DFT results

Formula, Space group, System, Theory, Remark, Formation energy [eV]
Tl2Cu2HfSe4, C2/m, "neutral Tl vacancy, 27-atom cell, from the pure elements", r2SCAN+rVV10, doubtful: it includes the strain energy of another functional's geometry, 0.81
Na3LiI4, Cmmm, "neutral Na vacancy (site 1 of 2), 32-atom cell, from the pure elements", DFT (LDA), doubtful: it includes the strain energy of another functional's geometry, 3.61
monoclinic Mg3GeSi4N8, "C2, No. 5", "neutral magnesium vacancy (site 2 of 2), 32-atom cell, from the pure elements", hybrid DFT (HSE06), -, 1.63
Ga5AlPSb5, P1, "neutral Sb vacancy (site 3 of 5), 24-atom cell, from the pure elements", DFT-PBEsol, doubtful, 2.21
BiIn3Sb2Te9, P1, "neutral Bi-on-In antisite (site 1 of 3), 30-atom cell, from the pure elements", r2SCAN+rVV10, doubtful: it includes the strain energy of another functional's geometry, 0.35
rhombohedral AgCu8Se6, "R-3, No. 148", "neutral native copper interstitial, 30-atom cell, from the pure elements", DFT-PBEsol, -, 0.27
B1 LaSb, -, "neutral hydrogen in an interstitial position, 32-atom cell, Sb-rich", r2SCAN+SOC, -, 0.83
hexagonal WMoIr3Co3, "P-6m2, No. 187", "neutral iridium vacancy, 24-atom cell, from the pure elements", PET-OMat-S (machine-learned potential), -, 2.79
trigonal Bi2Sb4Se3Te6, "P3m1, No. 156", "neutral antimony vacancy (site 2 of 4), 45-atom cell, from the pure elements", r2SCAN+rVV10, -, 1.82
trigonal ordered Cd0.25Zn0.75S0.625Se0.375, "P3m1, No. 156", "neutral sulfur vacancy (site 3 of 5), 48-atom cell, from the pure elements", PET-OMat-S+D3(BJ) (machine-learned potential), -, 3.88
tetragonal Y2CuCo3Ge4, "P-4m2, No. 115", "neutral antisite copper on the cobalt sublattice (4-fold site), 30-atom cell, from the pure elements", SevenNet-l3i5 (machine-learned potential), -, -0.13
orthorhombic ordered Ge0.0625Si0.9375, "Pmm2, No. 25", "neutral native silicon interstitial, 32-atom cell, Si-rich", PET-OMat-S (machine-learned potential), -, 3.61